Simulation summary

r²SCAN run on hexagonal LaRu3Si2 (space group P6/mmm) finished: G = 109 GPa, Young's modulus = 273 GPa, Poisson's ratio (μ) = 0.25, density ρ = 8.27 g/cm³, bulk modulus = 183 GPa, universal elastic anisotropy (AU) = 0.06
r²SCAN run on rhombohedral Ca2MgPt3 (space group R-3m) finished: G = 45.3 GPa, Young's modulus = 119 GPa, Poisson's ratio (μ) = 0.32, density ρ = 9.99 g/cm³, bulk modulus = 108 GPa, universal elastic anisotropy (AU) = 0.68
r²SCAN run on Pt2CuSn4 (space group R-3m) finished: G = 34.2 GPa, Young's modulus = 92.6 GPa, Poisson's ratio (μ) = 0.35, density ρ = 10.5 g/cm³, bulk modulus = 104 GPa, universal elastic anisotropy (AU) = 0.30
r²SCAN run on cubic TiP2O7 (space group Pa-3) finished: G = 58.0 GPa, Young's modulus = 152 GPa, Poisson's ratio (μ) = 0.31, density ρ = 2.73 g/cm³, bulk modulus = 135 GPa, universal elastic anisotropy (AU) = 0.54 [experimental value: TiP2O7 (cubic, Pa-3): density = 3.106 g/cm³ (x-ray data)]
r²SCAN run on hexagonal Mg3Ru2PdSn3 (space group P-62m) finished: G = 47.5 GPa, Young's modulus = 125 GPa, Poisson's ratio (μ) = 0.32, density ρ = 7.69 g/cm³, bulk modulus = 112 GPa, universal elastic anisotropy (AU) = 0.21
r²SCAN run on orthorhombic BaY2O4 (space group Cmcm) finished: G = 58.9 GPa, Young's modulus = 152 GPa, Poisson's ratio (μ) = 0.29, density ρ = 5.69 g/cm³, bulk modulus = 123 GPa, universal elastic anisotropy (AU) = 0.51 [experimental value: BaY2O4 (orthorhombic, Pnma): Young's modulus = 108 GPa]
r2SCAN+U run on hexagonal Mg2V3O8 (space group P6_3mc) finished: G = 69.3 GPa, Young's modulus = 181 GPa, Poisson's ratio (μ) = 0.30, density ρ = 3.99 g/cm³, bulk modulus = 148 GPa, universal elastic anisotropy (AU) = 0.52
r²SCAN run on trigonal SrCaPd2Ga2 (space group P-3m1) finished: G = 14.6 GPa, Young's modulus = 40.2 GPa, Poisson's ratio (μ) = 0.38, density ρ = 5.83 g/cm³, bulk modulus = 40.5 GPa, universal elastic anisotropy (AU) = 2.0
r²SCAN run on tetragonal Sr2Ir4SnSb3 (space group P-4m2) finished: G = 41.4 GPa, Young's modulus = 112 GPa, Poisson's ratio (μ) = 0.35, density ρ = 10.8 g/cm³, bulk modulus = 122 GPa, universal elastic anisotropy (AU) = 0.18
r²SCAN run on hexagonal SrPd4B (space group P6/mmm) finished: G = 48.6 GPa, Young's modulus = 129 GPa, Poisson's ratio (μ) = 0.33, density ρ = 8.71 g/cm³, bulk modulus = 124 GPa, universal elastic anisotropy (AU) = 0.28
r2SCAN+rVV10 run on Nb4WSe10 (space group R3m) finished: G = 27.6 GPa, Young's modulus = 69.1 GPa, Poisson's ratio (μ) = 0.25, density ρ = 6.75 g/cm³, bulk modulus = 36.3 GPa, universal elastic anisotropy (AU) = 3.9
r²SCAN run on rhombohedral Ca3Pd8Au (space group R3m) finished: G = 38.9 GPa, Young's modulus = 104 GPa, Poisson's ratio (μ) = 0.34, density ρ = 8.90 g/cm³, bulk modulus = 109 GPa, universal elastic anisotropy (AU) = 0.30
r²SCAN run on orthorhombic Y3ZnN (space group Cmcm) finished: G = 46.5 GPa, Young's modulus = 117 GPa, Poisson's ratio (μ) = 0.26, density ρ = 5.36 g/cm³, bulk modulus = 80.0 GPa, universal elastic anisotropy (AU) = 0.08
r2SCAN+U run on rhombohedral SrNi(SO4)2 (space group R-3) finished: G = 43.3 GPa, Young's modulus = 107 GPa, Poisson's ratio (μ) = 0.24, density ρ = 4.04 g/cm³, bulk modulus = 66.6 GPa, universal elastic anisotropy (AU) = 0.53
r2SCAN+rVV10 run on orthorhombic GaCrTe3 (space group Pnma) finished: G = 16.5 GPa, Young's modulus = 41.5 GPa, Poisson's ratio (μ) = 0.26, density ρ = 5.67 g/cm³, bulk modulus = 27.5 GPa, universal elastic anisotropy (AU) = 1.0
r2SCAN+U run on orthorhombic GaVO3 (space group Cmcm) finished: G = 92.9 GPa, Young's modulus = 242 GPa, Poisson's ratio (μ) = 0.30, density ρ = 5.55 g/cm³, bulk modulus = 204 GPa, universal elastic anisotropy (AU) = 0.80
r²SCAN run on Nb2AuC (space group R3m) finished: G = 66.8 GPa, Young's modulus = 181 GPa, Poisson's ratio (μ) = 0.35, density ρ = 11 g/cm³, bulk modulus = 200 GPa, universal elastic anisotropy (AU) = 0.18
r²SCAN run on hexagonal Zr3NiIrCuAl3 (space group P-6) finished: G = 72.9 GPa, Young's modulus = 188 GPa, Poisson's ratio (μ) = 0.29, density ρ = 7.44 g/cm³, bulk modulus = 149 GPa, universal elastic anisotropy (AU) = 1.3
r²SCAN run on triclinic CuV2Te2O10 (space group P-1) finished: G = 44.6 GPa, Young's modulus = 109 GPa, Poisson's ratio (μ) = 0.22, density ρ = 5.40 g/cm³, bulk modulus = 58.6 GPa, universal elastic anisotropy (AU) = 1.9
r2SCAN+rVV10 run on SrCa2Se3 (space group Immm) finished: G = 34.5 GPa, Young's modulus = 84.4 GPa, Poisson's ratio (μ) = 0.22, density ρ = 4.10 g/cm³, bulk modulus = 51.1 GPa, universal elastic anisotropy (AU) = 0.47
r²SCAN run on orthorhombic BaRuN3 (space group Cmcm) finished: G = 35.8 GPa, Young's modulus = 94.9 GPa, Poisson's ratio (μ) = 0.33, density ρ = 5.82 g/cm³, bulk modulus = 90.6 GPa, universal elastic anisotropy (AU) = 0.71
r²SCAN run on ZrCu5 (space group F-43m) finished: G = 65.6 GPa, Young's modulus = 173 GPa, Poisson's ratio (μ) = 0.32, density ρ = 8.55 g/cm³, bulk modulus = 156 GPa, universal elastic anisotropy (AU) = 0.09
r²SCAN run on tetragonal MgZn2Ga (space group P4/mmm) finished: G = 26.0 GPa, Young's modulus = 69.3 GPa, Poisson's ratio (μ) = 0.33, density ρ = 5.75 g/cm³, bulk modulus = 68.2 GPa, universal elastic anisotropy (AU) = 0.77
r²SCAN run on SrAg2In (space group P63/mmc) finished: G = 20.3 GPa, Young's modulus = 51.6 GPa, Poisson's ratio (μ) = 0.27, density ρ = 6.65 g/cm³, bulk modulus = 30.7 GPa, universal elastic anisotropy (AU) = 1.3
r²SCAN run on hR24-WB3 (space group R-3m) finished: G = 254 GPa, Young's modulus = 594 GPa, Poisson's ratio (μ) = 0.17, density ρ = 9.82 g/cm³, bulk modulus = 299 GPa, universal elastic anisotropy (AU) = 0.23
r2SCAN+rVV10 run on orthorhombic BiO(NO3) (space group Aem2) finished: G = 22.3 GPa, Young's modulus = 56.7 GPa, Poisson's ratio (μ) = 0.27, density ρ = 6.08 g/cm³, bulk modulus = 38.2 GPa, universal elastic anisotropy (AU) = 0.92 [experimental value: BiO(NO3) (phase not stated): density = 4.93 g/cm³ (298 K)]
r²SCAN run on tetragonal Sr5AgZn4 (space group P4/mmm) finished: G = 17.7 GPa, Young's modulus = 44.0 GPa, Poisson's ratio (μ) = 0.25, density ρ = 4.56 g/cm³, bulk modulus = 28.7 GPa, universal elastic anisotropy (AU) = 0.07
r²SCAN run on orthorhombic Ba2Pt3Ga (space group Pmm2) finished: G = 23.5 GPa, Young's modulus = 63.6 GPa, Poisson's ratio (μ) = 0.35, density ρ = 9.82 g/cm³, bulk modulus = 66.7 GPa, universal elastic anisotropy (AU) = 0.49
r²SCAN run on tetragonal Sr2Ni4SbAs3 (space group P-4m2) finished: G = 42.1 GPa, Young's modulus = 110 GPa, Poisson's ratio (μ) = 0.31, density ρ = 6.96 g/cm³, bulk modulus = 96.2 GPa, universal elastic anisotropy (AU) = 0.07
r²SCAN run on orthorhombic NbCoIr2 (space group Cmcm) finished: G = 142 GPa, Young's modulus = 365 GPa, Poisson's ratio (μ) = 0.28, density ρ = 15.8 g/cm³, bulk modulus = 276 GPa, universal elastic anisotropy (AU) = 0.12
r2SCAN+rVV10 run on orthorhombic SrMgSb2 (space group Pnma) finished: G = 27.9 GPa, Young's modulus = 67.3 GPa, Poisson's ratio (μ) = 0.20, density ρ = 4.95 g/cm³, bulk modulus = 37.3 GPa, universal elastic anisotropy (AU) = 0.14
r2SCAN+rVV10 run on monoclinic ordered KTe0.5S1.5 (space group P2_1/c) finished: G = 8.8 GPa, Young's modulus = 22.2 GPa, Poisson's ratio (μ) = 0.26, density ρ = 2.71 g/cm³, bulk modulus = 14.6 GPa, universal elastic anisotropy (AU) = 1.4